{"compound": "Ta3CuAl2", "space_group": "P2/m", "method": "r²SCAN", "formation energy per atom [eV/atom]": -0.15}
{"compound": "Ga6Si5", "space_group": "R-3c", "method": "PBEsol", "volume per atom [Å³/atom]": 18.6}
{"compound": "PtRh2Al4", "space_group": "Cmmm", "method": "rSCAN", "calculated energy band gap [eV]": 0.00}
{"compound": "B4N2AsP", "space_group": "Pm", "method": "HSE06", "transverse acoustic velocity v_T in polycrystalline form [km s⁻¹]": 6.881, "Debye characteristic temperature from elastic data [K]": 1085}
{"compound": "ZnLaLuSiO6", "space_group": "R3", "method": "r²SCAN", "lowest zone-centre optic mode frequency (negative when imaginary) [cm^-1]": 124.9, "⟨ε_∞⟩": 4.267, "directionally averaged long-wavelength refractive index": 2.066, "refractive index difference n_e − n_o": -0.053}
{"compound": "SrZrPd2", "space_group": "P4/mmm", "method": "PBEsol", "DOS within ~0.2 eV of E_F [states/eV per atom]": 0.629, "average electron speed at the Fermi level [10⁵ m/s]": 4.154, "G_VRH [GPa]": 31.84, "Hill-averaged Young's modulus [GPa]": 84.41, "elastic stiffness c11 [GPa]": 129.8, "elastic stiffness c12 [GPa]": 70.37}
{"compound": "MgTiN2", "space_group": "R-3m", "method": "PBEsol", "volume per atom [Å³/atom]": 9.7}
{"compound": "TaTiRu6", "space_group": "P4/mmm", "method": "r²SCAN", "ρ [g/cc]": 12.16, "nearest-neighbor distance averaged over all atoms [Å]": 2.709, "lattice constant a [Å]": 3.854, "c lattice constant [Å]": 7.679, "average distance from the Ti site to its 12 nearest neighbors [Å]": 2.710}
{"compound": "CsScGeBr3Cl3", "space_group": "P1", "method": "PET-MAD-S 1.6 (machine-learned potential)", "G_VRH [GPa]": 4.90, "Hill-averaged Young's modulus [GPa]": 13.23, "VRH Poisson's ratio": 0.349, "longitudinal wave velocity of the polycrystalline aggregate [km s⁻¹]": 2.634, "transverse acoustic velocity v_T in polycrystalline form [km s⁻¹]": 1.268, "Debye characteristic temperature from elastic data [K]": 128.4}
{"compound": "BaSrPF", "space_group": "P4/nmm", "method": "PET-MAD-S 1.6 (machine-learned potential)", "volume per atom [Å³/atom]": 27.7}
{"compound": "Au3In", "space_group": "Pm-3m", "method": "PBEsol", "DOS within ~0.2 eV of E_F [states/eV per atom]": 0.314, "average electron speed at the Fermi level [10⁵ m/s]": 11.62}
{"compound": "Ta2B (ditantalum boride)", "space_group": "R3m", "system": "cell parameters taken from Zr2B", "method": "r²SCAN", "ρ_0λ along c [10⁻¹⁶ Ω m²]": 26.44}